Compound	Space group	System	Functional	Remark	Work function [eV]
WPt3Cu2(101) surface	P4/mmm	10.7 Å thick film	r²SCAN	-	5.0
NiAl5(11-20) surface	P-3m1	8.4 Å thick film	GGA-PBEsol	-	4.0
Au5Ag2Al(100) surface	Pbam	11.2 Å thick film	r²SCAN	-	4.6
TiRuIrAl	F-43m	(110) surface, 10.7 Å film	TASK	doubtful	4.2
TiIr2(010) surface	Cmmm	11.8 Å thick film	SCAN+rVV10	-	5.3
ordered W0.5Mo0.5S1.5Se0.5	Cm	atomically thin sheet, 5 ML	r²SCAN+D3(BJ)	doubtful	5.8
Mg3Y3Pt2Al	P-62m	(10-10) surface, 12.9 Å film	mBEEF	-	3.3
AcCuTeO6(11-20) surface	P312	7.8 Å thick film	GGA-PBEsol	doubtful	6.3
Sr2Au2Sb(010) surface	Immm	9.9 Å thick film	r²SCAN	-	3.6
TiCo6Sn6(10-11) surface	P6/mmm	12.0 Å thick film	r²SCAN	doubtful	4.5
TiNb(110) surface	P4/nmm	6.9 Å thick film	GGA-PBEsol	-	4.6
V7Ru(100) surface	I4/mmm	6.3 Å thick film	r²SCAN+SOC	-	4.8
SrMgAu2Ge2(11-20) surface	P-3m1	4.4 Å thick film	HSE	-	4.0
Mg3Y3CuZn2(10-10) surface	P-62m	19.2 Å thick film	r²SCAN+SOC	-	3.1
YPd2Zn4	P42/mnm	(100) surface, 3.7 Å film	HISS	-	3.8
Pt2Ni(001) surface	I4/mmm	16.5 Å thick film	r²SCAN	-	5.5